Crystal; Symmetry; Theory; Remark; Result
S₂Se₄Te₂TiV₃; P3m1; r2SCAN+D3(BJ); -; "density ρ 5.521 g/cc; mean nearest-neighbor separation 2.541 angstrom; cell length a 3.334 angstrom; cell length c 26.12 angstrom; mean bond length between the V site and its 6 nearest neighbours 2.461 angstrom"
AsFSr₂; R-3m; HSE06; -; "density ρ 4.239 g/cc; mean nearest-neighbor separation 2.977 angstrom; cell length a 4.405 angstrom; cell length c 18.83 angstrom; mean bond length between the F site and its 6 nearest neighbours 2.965 angstrom"
CsMn₂Rb₃Sb₄; Amm2; r2SCAN; -; "density ρ 4.268 g/cc; mean nearest-neighbor separation 3.176 angstrom; cell length a 6.201 angstrom; unit cell dimension b 7.543 angstrom; cell length c 16.41 angstrom; mean bond length between the Mn site and its 4 nearest neighbours 2.758 angstrom"
BF₅Sr; Pmn2₁; r2SCAN; -; "density ρ 3.884 g/cc; mean nearest-neighbor separation 1.724 angstrom; cell length a 4.839 angstrom; unit cell dimension b 8.124 angstrom; cell length c 4.207 angstrom; mean bond length between the Sr site and its 11 nearest neighbours 2.671 angstrom"
Au5InS4; P-1; PBEsol; -; "density ρ 9.503 g/cc; mean nearest-neighbor separation 2.338 angstrom; cell length a 4.066 angstrom; unit cell dimension b 7.571 angstrom; cell length c 7.715 angstrom; mean bond length between the In site and its 6 nearest neighbours 2.710 angstrom"
CuGa₂NaTe₄; I-42m; r2SCAN; -; "density ρ 5.014 g/cc; mean nearest-neighbor separation 2.656 angstrom; cell length a 6.145 angstrom; cell length c 12.92 angstrom; mean bond length between the Na site and its 4 nearest neighbours 2.901 angstrom"
CrN₆Zr₅; C2/m; PBEsol; not the ground state; "density ρ 7.238 g/cc; mean nearest-neighbor separation 2.195 angstrom; cell length a 5.506 angstrom; unit cell dimension b 9.542 angstrom; cell length c 5.493 angstrom; β angle of the conventional unit cell 109.7 deg"
GeHgLi₂S₃Se; Cc; HSE06; -; "density ρ 4.274 g/cc; mean nearest-neighbor separation 2.324 angstrom; cell length a 10.91 angstrom; unit cell dimension b 8.103 angstrom; cell length c 8.122 angstrom; β angle of the conventional unit cell 90.59 deg"